Compound & Space group & Method & Result \\
\hline
C7H8ClNO & P21/c & r²SCAN + spin-orbit coupling & VB spin splitting 0.00 meV; VB spin-splitting coefficient α 0.00 eV Å; conduction-electron spin splitting 0.00 meV; spin-splitting parameter α of the conduction band 0.00 eV Å \\
monoclinic K$_3$YF$_7$ & Cm & DFT-HSE06 & largest sphere-integrated F moment magnitude 0.27 Bohr magnetons \\
monoclinic TiVO$_4$ & P2$_1$/c & r²SCAN+U & 11 component of the elastic stiffness tensor in Voigt notation 390 GPa; 12 component of the elastic stiffness tensor in Voigt notation 205 GPa; 13 component of the elastic stiffness tensor in Voigt notation 155 GPa; 22 component of the elastic stiffness tensor in Voigt notation 328 GPa; 23 component of the elastic stiffness tensor in Voigt notation 193 GPa; 33 component of the elastic stiffness tensor in Voigt notation 435 GPa \\
orthorhombic FrAu & Cmcm & DFT-r2SCAN & principal component of the electric field gradient at the francium site -9.30 ×10²¹ V/m²; asymmetry parameter of the electric field gradient at Fr 0.52 \\
rocksalt LuTe & - & r²SCAN+rVV10 & interband ε$_2$ at 0.5 eV 4.2; interband ε$_2$ at 0.75 eV 2.9; interband ε$_2$ at 1 eV 3.0; interband ε$_2$ at 1.25 eV 4.4; interband ε$_2$ at 1.5 eV 5.2; interband ε$_2$ at 2 eV 4.5 \\
tetragonal La$_2$GeWO$_8$ & I$\bar{4}$ & r²SCAN + spin-orbit coupling & VB spin splitting 19 meV; conduction-electron spin splitting 4 meV; spin-splitting parameter α of the conduction band 0.09 eV Å \\
trigonal ZnCoMnF$_6$ & P$\bar{3}$1c & r²SCAN+U & closest Zn–F contact distance 2.03 angstrom; closest Co–F contact distance 2.04 angstrom; closest Mn–F contact distance 2.14 angstrom \\
hexagonal V$_4$GeAsN$_2$ & P$\bar{6}$m2 & DFT-r2SCAN & unscreened Drude ħω_p 3.35 eV; minimum principal-axis bare plasma energy ħω_p,min 2.97 eV; lowest bulk plasmon energy 17.97 eV; plasmonic FOM (−Re ε/Im ε) at 633 nm 0.14; solar absorptance α$_s$ (opaque) 41 %; daylight transmittance of a 10 nm film 23 % \\
hexagonal GdPuH$_2$I$_4$ & P$\bar{6}$m2 & r²SCAN+rVV10 & principal component of the electric field gradient at the gadolinium site 6.08 ×10²¹ V/m²; asymmetry parameter of the electric field gradient at Gd 0.04; magnitude of the Gd quadrupole coupling constant 187 MHz; highest ν$_{NQR}$(Gd) 93.3 MHz \\
Nb2Ni2GeSi & Pmc21 & DFT-r2SCAN & unscreened Drude ħω_p 2.53 eV; minimum principal-axis bare plasma energy ħω_p,min 2.05 eV; lowest bulk plasmon energy 20.55 eV; solar absorptance α$_s$ (opaque) 47 %; daylight transmittance of a 10 nm film 21 %; energy width ΔE of the hyperbolic window 0.00 eV \\
KNiRhBr6 & P312 & r²SCAN+U+rVV10 & calculated smallest valence-to-conduction band separation at the same k-point 1.97 eV \\
triclinic NiIn(BO$_3$)$_2$ & P$\bar{1}$ & r²SCAN+U & mean Bader charge on nickel atoms 1.55 e; mean Bader charge on indium atoms 2.06 e; mean Bader charge on boron atoms 2.42 e; mean Bader charge on oxygen atoms -1.41 e \\